Calculated properties

| Formula | Symmetry | Case | Theory | Calculated smallest direct gap [eV] |
|---|---|---|---|---|
| ordered Cs0.75Rb1.25Te | Pm | - | HLE16 | 3.119 |
| Ga5B3P8 | R3m | on the lattice of Ga5B3As8 | DFT (PBEsol) | 0.637 |